DFT results

Task: estimate the Stillinger-Weber (force field) result for Cd4Zn3HgSe4Te4 (space group Cm).
Answer: bulk modulus 51 GPa